At the HISS level, interstitial O in amorphous In-Ga-Zn oxide (In:Ga:Zn = 4:1:1) (at a site where it rests at charge 0 as a peroxide ion, with O bonded to Ga at 1.94 Å, Zn at 2.11 Å, In at 2.47 Å, and O bonded to In at 2.25 Å, In at 2.29 Å, Fermi level at the conduction band minimum, against ½O2) (remark: a learned potential made the glass; not checked against measurements, and a related check on crystals missed; one site in one model) shows an E^f (q = 0) of 1.04 eV and an E^f (q = -2) of -1.34 eV.

At the rev-vdW-DF2 level, BH2 adsorbed on Mo(110) precovered with 23.2 B per nm² (1.12 nm² cell) (remark: this method missed its lab check on clean surfaces; an adsorbed state may be short-lived) shows an E$_{form}$ using BH$_3$ gas and H$_2$ gas as references of -1.68 eV and a weakening of adsorption relative to the clean surface (positive if weaker) of 0.79 eV.

According to optB88-vdW//rev-vdW-DF2, CH$_2$NH$_2$ on Ru(0001) (remark: the same calculation in rev-vdW-DF2 missed its lab check) has a formation energy E$_f$ with respect to gaseous CH$_4$, NH$_3$ and H$_2$ of 0.15 eV.

According to r2SCAN+rVV10//rev-vdW-DF2, star-C4 adsorbed on Al/Ni-terminated NiAl(110) (star-C4: three bare carbon atoms around a fourth) (remark: the same calculation in rev-vdW-DF2 missed its lab check) has an E$_{form}$ using CH$_4$ gas and H$_2$ gas as references of 10.12 eV.

According to hybrid DFT (HSE06), the N dopant at the O site of amorphous Ga-Zn-O with cation ratio Ga:Zn = 1:2 (at an O site originally bonded to Ga at 1.89 Å, Zn at 1.96 Å, Zn at 2.01 Å, Zn at 2.02 Å, Fermi level at the conduction band minimum, against ½N2 and ½O2) (remark: a learned potential made the glass; not checked against measurements, and a related check on crystals missed; a single hole may be bound too weakly; one site in one model) has an E^f (q = 0) of 4.74 eV.

At the r2SCAN+rVV10//rev-vdW-DF2 level, a CH adsorbate on γ-phase TiAl(110) with Al termination (remark: the same calculation in rev-vdW-DF2 missed its lab check; the slab's lower magnetic state isn't used) shows an E$_{form}$ using CH$_4$ gas and H$_2$ gas as references of 0.75 eV.

At the RPBE//rev-vdW-DF2 level, atomic N adsorbed on Rh(111) precovered with 7.0 Cl per nm² (1.01 nm² cell) (remark: the same calculation in rev-vdW-DF2 missed its lab check on clean surfaces) shows an E$_{form}$ using NH$_3$ gas and H$_2$ gas as references of 1.80 eV and a weakening of adsorption relative to the clean surface (positive if weaker) of 1.04 eV.

At the DFT (r2SCAN) level, the interstitial O$_2$ molecule in InGaZnO$_4$ (amorphous, 3 K/ps cooling) (mean over sites beside voids, Fermi level at the conduction band minimum, against O2 gas) (remark: a learned potential made the glass; not checked against measurements, and a related check on crystals missed; without dispersion) shows an E^f (q = 0) of 0.69 eV, an E^f (q = -1) of 0.26 eV and an E^f (q = -2) of 0.03 eV.